## Na$_{5}$CuO$_{2}$Se (P4/mmm, No. 123)
DFT-r2SCAN results
bulk over shear modulus: 2.07
longitudinal sound speed: 4.82 km/s
transverse sound speed: 2.61 km/s
mean sound speed: 2.92 km/s
Debye temperature: 325 K
minimum lattice thermal conductivity: 0.78 W/(m K)

## Hf$_{2}$Ti$_{3}$P$_{2}$ (C2/m, No. 12)
DFT-r2SCAN results
net moment: 0.00 μB/atom

## Zr$_{3}$Cr$_{2}$Ga$_{6}$ (Pmmn, No. 59)
DFT-r2SCAN results
remark: metallic, and in good metals electrons carry most of the heat
bulk over shear modulus: 1.47
longitudinal sound speed: 5.40 km/s
transverse sound speed: 3.22 km/s
mean sound speed: 3.57 km/s
Debye temperature: 412 K
minimum lattice thermal conductivity: 0.99 W/(m K)

## Tb3Ni6Ga2 (Im-3m)
DFT-r2SCAN results
nearest neighbours (Ni–Ga): 2.46 Å
nearest neighbours (Tb–Ni): 2.75 Å

## FeCoIr$_{2}$ (I$\bar{4}$m2, No. 119)
DFT-r2SCAN results
field gradient Vzz (Fe): -0.79 ×10²¹ V/m²
field gradient's asymmetry (Fe): 0.00
field gradient Vzz (Co): 2.29 ×10²¹ V/m²
field gradient's asymmetry (Co): 0.00
quadrupole coupling size (Co): 23.3 MHz
highest NQR line (Co): 4.99 MHz

## In4ICl3 (Cmmm)
r2SCAN+rVV10 results
mean Bader charge (In): 0.74 e
mean Bader charge (I): -0.61 e
mean Bader charge (Cl): -0.78 e

## Ca$_{3}$Au$_{4}$Zn$_{4}$ (Immm, No. 71)
DFT-r2SCAN results
states at the Fermi level: 0.41 per eV per atom

## Cs4CuSb2Br12 (C2/m)
r2SCAN+rVV10 results
states at Fermi level with spin-orbit coupling: 0.14 per eV per atom